Task: estimate the r2SCAN+rVV10 shifted to the HSE06 gap result for Na4LiBr5 [R-3m].
Answer: refractive index at long wavelengths 1.71, electronic permittivity 2.94, refractive index at 589 nm 1.74, birefringence at long wavelengths 0.000, birefringence at 589 nm 0.001 and Abbe number 37

Task: estimate the r²SCAN result for IrRh3Y2Ge4 [#115].
Answer: resistivity times mean free path along worst axis 20.9 ×10⁻¹⁶ Ω m²

Task: estimate the r2SCAN+rVV10 result for C22H24N4NiO8 [#2].
Answer: bulk over shear modulus 2.58, longitudinal sound speed 4.53 km/s, transverse sound speed 2.29 km/s, mean sound speed 2.57 km/s, Debye temperature 365 K and minimum lattice thermal conductivity 1.2 W/(m K)

Task: estimate the r2SCAN+rVV10 shifted to the HSE06 gap result for RbCaSb [P4/nmm].
Answer: refractive index at 589 nm (across c) 2.87 and refractive index at 589 nm (along c) 2.90

Q: What does r2SCAN+U give for Fe4YLa3O12 [#6]?
A: The volume is 12.0 Å³/atom.

Q: What does HSE give for NiPd3 [Pm-3m]?
A: The calculated band gap is 0.00 eV.

Task: estimate the r²SCAN result for ZnRu2MgY4 [#166].
Answer: mean Bader basin volume (Y) 16.6 Å³, mean Bader basin volume (Mg) 9.8 Å³, mean Bader basin volume (Ru) 36.7 Å³ and mean Bader basin volume (Zn) 23.1 Å³

Task: estimate the r2SCAN+rVV10 shifted to the HSE06 gap result for C12H12Cu2N2O10 [P-1].
Answer: refractive index at 589 nm (at 57° from a) 1.57, refractive index at 589 nm (at 15° from c) 2.13 and refractive index at 589 nm (at 34° from a) 2.48